Formula & Space group & Functional & Result \\
\hline
NaGeSb & #186 & vdW-DF-cx & volume per atom 28.3 Å^3/atom \\
CaYAgGa & F-43m & r2SCAN meta-GGA & resistivity ρ at 300 K 32.0 μΩ-cm \\